| compound | symmetry | theory | result |
|---|---|---|---|
| Ba₂GaHP₄O₁₄ | P1̄, No. 2 | r2SCAN | n-type DOS effective mass 0.51 m0; electron effective density of states (Nc) at 300 K 9.3e+18 cm^-3; ΔE to next CB 1.35 eV; hole eff. mass 5.1 m0; mh* (DOS) 7.7 m0; 300 K effective density of valence-band states NV 5.3e+20 cm^-3 |
| Mg₄Zn₂Ga₅ | P2/m, No. 10 | r2SCAN | optical dielectric constant (real part, 633 nm) -35; Im(ε) at 633 nm 21 |
| Hf₂GaAl₃ | R3̄m, No. 166 | r2SCAN | hafnium 5d occupation number per atom 3.2; band center ε_5d − EF of occupied Hf states -2.09 eV; gallium 4s occupation number per atom 0.9; band center ε_4s − EF of occupied Ga states -7.69 eV; gallium 4p occupation number per atom 2.4; band center ε_4p − EF of occupied Ga states -4.24 eV |
| K₃Mn(CO₃)(PO₄) | P2₁/m, No. 11 | r2SCAN+U | electron effective mass 0.56 m0 |
| Sr₄Bi₂S | I4/mmm, No. 139 | r2SCAN | electronic band gap at the r2SCAN level without SOC 0.89 eV |
| La₃Au₂Ga₉ | Immm, No. 71 | r2SCAN | N(EF) with SOC 0.36 per eV per atom |
| C₁₂H₁₀N₄O₂ | P2₁/c, No. 14 | r2SCAN+rVV10 | mean atoms-in-molecules (AIM) charge on C 0.50 e; mean atoms-in-molecules (AIM) charge on H 0.17 e; mean atoms-in-molecules (AIM) charge on O -1.21 e; mean atoms-in-molecules (AIM) charge on N -1.34 e |
| DySb | Fm3̄m, No. 225 | r2SCAN+rVV10 | mean atoms-in-molecules (AIM) charge on Dy 1.63 e; mean atoms-in-molecules (AIM) charge on Sb -1.63 e |
| LaFeCoP2 | I-4m2 | r2SCAN | mean Bader atomic volume of lanthanum 20.9 Å3; mean Bader atomic volume of iron 11.0 Å3; mean Bader atomic volume of cobalt 11.3 Å3; mean Bader atomic volume of phosphorus 17.9 Å3 |
| Sr₃In₉Sn₂ | Immm, No. 71 | r2SCAN | ħω_p (intraband, unscreened) 3.94 eV; minimum unscreened plasma energy over polarizations 3.76 eV; position of the lowest plasmon resonance 11.14 eV; plasmonic FOM (−Re ε/Im ε) at 633 nm 0.26; solar absorptance αs (opaque) 31 %; visible light transmittance of a 10 nm film 17 % |
| Sr₃In₉Ge₂ | Immm, No. 71 | r2SCAN | reflectivity for light of wavelength 450 nm 66 %; reflectivity for light of wavelength 550 nm 63 %; reflectivity for light of wavelength 633 nm 63 %; reflectivity for light of wavelength 650 nm 63 % |
| H₃S₂ | P1, No. 1 | r2SCAN+rVV10 | splitting of the top two valence bands 0.06 eV |